Calculated properties

crystal & case & functional & remark & result \\
\hline
gaseous SOCl & name: chlorooxosulfur & r²SCAN-D4//ωB97X-D3(BJ) & this method's mean absolute error is over its lab check's limit; a ground state's spin is unsure & adiabatic electron affinity E_ea 1.79 eV \\
gaseous In(C5Me5) & name: (pentamethylcyclopentadienyl)indium & B2GP-PLYP-D3(BJ)//ωB97X-D3(BJ) & not checked against measurements; the ion is at best metastable & adiabatic electron affinity E_ea -0.23 eV; negative-ion vertical detachment energy 0.15 eV \\
gaseous AlMe(AsH3) & name: (arsine)(methyl)aluminium & CCSD(T)//ωB97X-D3(BJ) & not checked against measurements; more diffuse functions might bind the anion more; the ion is at best metastable & adiabatic electron affinity E_ea 0.10 eV; negative-ion vertical detachment energy 0.32 eV \\
gaseous PHF2 & name: difluorophosphine & B2GP-PLYP-D3(BJ)//ωB97X-D3(BJ) & not checked against measurements; the ion is at best metastable & adiabatic electron affinity E_ea 0.02 eV; negative-ion vertical detachment energy 2.61 eV \\
gaseous SiHCl3 & name: trichlorosilane (TCS) & PBE0-D3(BJ)//ωB97X-D3(BJ) & this method's mean absolute error is over its lab check's limit & adiabatic electron affinity E_ea 0.57 eV \\
gaseous Zn(NEtMe)2 & name: bis(ethylmethylamido)zinc & ωB97M-V//ωB97X-D3(BJ) & not checked against measurements; the ion is at best metastable & adiabatic electron affinity E_ea -0.13 eV; negative-ion vertical detachment energy 1.08 eV \\
gaseous CF3OO & name: trifluoromethylperoxyl radical & CCSD(T)//ωB97X-D3(BJ) & - & adiabatic electron affinity E_ea 2.48 eV \\
gaseous VCp & name: (cyclopentadienyl)vanadium & r²SCAN-D4//ωB97X-D3(BJ) & not checked against measurements; a ground state's spin is unsure & adiabatic electron affinity E_ea 0.58 eV; negative-ion vertical detachment energy 0.56 eV \\
gaseous Hf(NMe2)(OiPr) & name: (dimethylamido)(isopropoxo)hafnium & ωB97M-V//ωB97X-D3(BJ) & not checked against measurements & adiabatic electron affinity E_ea 0.03 eV \\
gaseous C4H3N2 (SMILES [c]1cncnc1) & - & ωB97M-V//ωB97X-D3(BJ) & not checked against measurements & adiabatic electron affinity E_ea 1.88 eV \\
gaseous RhCp(C4H6) & name: (butadiene)(cyclopentadienyl)rhodium & ωB97M-V//ωB97X-D3(BJ) & not checked against measurements; the ion is at best metastable & adiabatic electron affinity E_ea -0.22 eV; negative-ion vertical detachment energy 0.63 eV \\
gaseous NiCp & name: (cyclopentadienyl)nickel & CCSD(T)//ωB97X-D3(BJ) & not checked against measurements; a ground state's spin is unsure & adiabatic electron affinity E_ea 0.73 eV; negative-ion vertical detachment energy 0.91 eV \\
gaseous Ti(NMe2)(OH)2 & name: (dimethylamido)dihydroxotitanium & ωB97M-V//ωB97X-D3(BJ) & not checked against measurements; a ground state's spin is unsure & adiabatic electron affinity E_ea 0.05 eV; negative-ion vertical detachment energy 0.60 eV \\
gaseous MoO2(acac) & name: (acetylacetonato)dioxomolybdenum & B2GP-PLYP-D3(BJ)//ωB97X-D3(BJ) & not checked against measurements; a ground state's spin is unsure & adiabatic electron affinity E_ea 1.22 eV; negative-ion vertical detachment energy 1.45 eV \\
gaseous CH3C(CH2)CO & - & ωB97M-V//ωB97X-D3(BJ) & not checked against measurements; a ground state's spin is unsure & adiabatic electron affinity E_ea 0.51 eV \\
gaseous CF3OCH3 & name: methyl trifluoromethyl ether & PBE0-D3(BJ)//ωB97X-D3(BJ) & not checked against measurements & EA (adiabatic, anion made up of loosely associated fragments) 0.49 eV; vertical detachment energy of the anion (weakly bound fragments) 5.02 eV \\